formula; space group; case; theory; remark; quadrupolar coupling constant CQ of ¹¹⁵In [MHz]; site spin magnetisation (Voronoi-cell integration) [electrons]
monoclinic indium gallium zinc oxide; P2/m; substitutional phosphorus on the oxygen site, Ga and Zn ordered in rows, charge 0, spin 1/2, on the O site with 2 Ga and 2 Zn at a mean 2.03 Å, about Cs symmetry, nucleus: In with 6 O at 2.13 to 2.24 Å, 3.44 Å from the atom with the most spin; DD-PBE0 on HSE06 geometries; this charge is never the stable one; 170; 0.001